Simulation summary

Within DFT-r2SCAN, GaPd6Sr2As (R-3m) is found to have a mean Bader basin volume (Sr) of 20.5 Å³, a mean Bader basin volume (Pd) of 22.9 Å³, a mean Bader basin volume (Ga) of 14.7 Å³ and a mean Bader basin volume (As) of 17.9 Å³.
RuFe3Hf2 (P63/mmc) was studied in DFT-r2SCAN, where its permittivity at 633 nm (ε1) equals 0.14 and its permittivity at 633 nm (ε2) equals 31.